{"formula": "La4AuIn", "sg": "P21/m", "xc": "r²SCAN", "5s-projected electron count per In site in the occupied bands": 1.2, "In 5s-band center vs. EF (occupied states) [eV]": -5.31, "5p-projected electron count per In site in the occupied bands": 2.1, "In 5p-band center vs. EF (occupied states) [eV]": -1.33}
{"formula": "NaCaMn3Si5O14(OH)", "sg": "P-1", "xc": "r2SCAN+U", "2p-projected electron count per O site in the occupied bands": 5.2, "centroid of the occupied O 2p PDOS (E_VBM = 0) [eV]": -4.29}
{"formula": "Co(O2)F4", "sg": "P-1, no. 2", "xc": "r2SCAN+U+rVV10", "3d-projected electron count per Co site in the occupied bands": 6.6, "Co 3d-band center vs. EF (occupied states) [eV]": -4.97, "2p-projected electron count per O site in the occupied bands": 3.5, "O 2p-band center vs. EF (occupied states) [eV]": -6.38, "2p-projected electron count per F site in the occupied bands": 5.6, "F 2p-band center vs. EF (occupied states) [eV]": -2.76}
{"formula": "K5NaCl6", "sg": "C2/m, no. 12", "xc": "r2SCAN+rVV10", "3p-projected electron count per K site in the occupied bands": 6.0, "centroid of the occupied K 3p PDOS (E_VBM = 0) [eV]": -10.81, "3p-projected electron count per Cl site in the occupied bands": 5.8, "centroid of the occupied Cl 3p PDOS (E_VBM = 0) [eV]": -0.50}
{"formula": "C6H12N6O10Zn", "sg": "P-1, no. 2", "xc": "r2SCAN+rVV10", "2p-projected electron count per N site in the occupied bands": 2.7, "centroid of the occupied N 2p PDOS (E_VBM = 0) [eV]": -4.98, "1s-projected electron count per H site in the occupied bands": 0.5, "centroid of the occupied H 1s PDOS (E_VBM = 0) [eV]": -6.76}
{"formula": "epsilon1-Cu3Ge", "xc": "r²SCAN", "3d-projected electron count per Cu site in the occupied bands": 9.8, "Cu 3d-band center vs. EF (occupied states) [eV]": -3.44, "4s-projected electron count per Ge site in the occupied bands": 1.6, "Ge 4s-band center vs. EF (occupied states) [eV]": -9.26, "4p-projected electron count per Ge site in the occupied bands": 3.5, "Ge 4p-band center vs. EF (occupied states) [eV]": -4.35}
{"formula": "MgAu5Zn", "sg": "P4/mmm, no. 123", "xc": "r²SCAN", "5d-projected electron count per Au site in the occupied bands": 9.8, "Au 5d-band center vs. EF (occupied states) [eV]": -4.71, "3d-projected electron count per Zn site in the occupied bands": 10, "Zn 3d-band center vs. EF (occupied states) [eV]": -7.77}
{"formula": "La2CeNiPt2Sn3", "sg": "Amm2, no. 38", "xc": "r²SCAN", "5s-projected electron count per Sn site in the occupied bands": 1.4, "Sn 5s-band center vs. EF (occupied states) [eV]": -7.65, "5p-projected electron count per Sn site in the occupied bands": 2.7, "Sn 5p-band center vs. EF (occupied states) [eV]": -2.89}